Computed values

1. defect chalcopyrite CdAl2S4 (I-4, #82): HSE06 computed least direct gap 4.09 eV; vs observed: band gap 4.2 eV (tetragonal, approximate)